Q: What does r2SCAN+rVV10 give for trigonal Hg13Te2 (space group P-3m1)?
A: The energy of formation is 0.0 eV/atom.

Task: estimate the DFT-r2SCAN result for a dilute Cu solute in Ti2CN (space group P63/mmc).
Answer: heat of solution of Cu 2.88 eV, heat of solution of Cu at saturation 2.88 eV, change of volume by one atom of Cu 0.7 Å³ and excess of the heat at saturation over that from the element 0.00 eV

Q: What does DFT-r2SCAN give for trigonal KSc6Hf2N9 (space group P-3m1)?
A: The volume is 12 Å³/atom.

Q: What does DFT-r2SCAN give for BiScO4 (space group I41/a)?
A: The density is 5.40 g/cm³ and the cohesive energy is 4.97 eV/atom.

Task: estimate the DFT-r2SCAN result for monoclinic Ag4ZrO5 (space group C2/m).
Answer: largest atomic moment 0.42 μB, magnetisation 0.00 T, size of the spin polarisation at Fermi level 89 % and lead of parallel spins over the best other order -10 meV per magnetic atom

Task: estimate the DFT-r2SCAN result for orthorhombic ordered Mg0.5Zn0.5S (space group Pna2_1).
Answer: volume 21 Å³/atom

Q: What does DFT-HSE06 give for cubic Ni2Cu2Zn3Ge (space group Pn-3m)?
A: The density is 8.56 g/cm³ and the energy above competing phases is 46 meV/atom.

Task: estimate the DFT-r2SCAN result for triclinic NaNi7Mo8O32 (space group P1).
Answer: energy of formation -1.8 eV/atom